Computed values

With Boltzmann equation in r²SCAN+rVV10, with S's mass set to 79, we obtain for Cd4Se3S (space group Pmn21) (temperature: 300, mass of: S, mass: 79.0) a r2SCAN Boltzmann-transport lattice thermal conductivity κ_lat at 300 K, averaged over x, y and z, with the mass of one element artificially changed of 4.73 W/m·K, a lattice thermal conductivity along the most conductive direction at 300 K (BTE, r2SCAN, atomic mass of one element changed) of 4.98 W/m·K, a minimum over directions of the lattice thermal conductivity κl at 300 K from r2SCAN Boltzmann transport with mass substitution on one element of 4.46 W/m·K, a lattice thermal conductivity anisotropy κ_max/κ_min at 300 K with one element's mass changed (BTE, r2SCAN) of 1.12, a direction-averaged κL at 300 K without isotope scattering (r2SCAN phonon BTE, modified atomic mass for one element) of 4.80 W/m·K and a r²SCAN BTE mode-averaged phonon linewidth normalized by frequency at 300 K with mass substitution on one element of 2.60 %.

With Boltzmann equation in r²SCAN, with Ge's mass set to 28.1, we obtain for monoclinic CaGeO3 (space group C2/c, No. 15) (temperature: 300, mass of: Ge, mass: 28.1) a r2SCAN Boltzmann-transport lattice thermal conductivity κ_lat at 300 K, averaged over x, y and z, with the mass of one element artificially changed of 5.21 W/m·K, a lattice thermal conductivity along the most conductive direction at 300 K (BTE, r2SCAN, atomic mass of one element changed) of 6.78 W/m·K, a minimum over directions of the lattice thermal conductivity κl at 300 K from r2SCAN Boltzmann transport with mass substitution on one element of 4.07 W/m·K, a lattice thermal conductivity anisotropy κ_max/κ_min at 300 K with one element's mass changed (BTE, r2SCAN) of 1.67, a direction-averaged κL at 300 K without isotope scattering (r2SCAN phonon BTE, modified atomic mass for one element) of 5.25 W/m·K and a r²SCAN BTE mode-averaged phonon linewidth normalized by frequency at 300 K with mass substitution on one element of 1.75 %.